Computed values

- acac adsorbates on Ni$_2$Al$_3$(10$\bar{1}$1) with Al termination, 1.93 nm² cell, acac: acetylacetonate: rev-vdW-DF2 (remark: at best metastable in rev-vdW-DF2; a forced packing, past saturation) electron work function at a surface coverage of 4.1 nm⁻² 2.54 eV, average net Bader charge on each adsorbate at 4.1 nm^-2 -1.75 e
- initially bare Au(111), after adsorbing 20.6 F per nm², 0.87 nm² cell: r2SCAN+rVV10 (remark: a rebuilt layer, which a real surface needn't reach; this method missed its lab check on level shifts) Φ 7.55 eV, Δφ vs. the unmodified surface 2.28 eV